Simulation summary

With PBEsol, we obtain for Pd/Al(100) (single adatom) (remark: the same calculation in r2SCAN+rVV10 missed its lab check on metal adatoms; the adatom is partly embedded, or the surface buckles under it) an adsorption energy from the free atom (negative if bound) of -5.672 eV.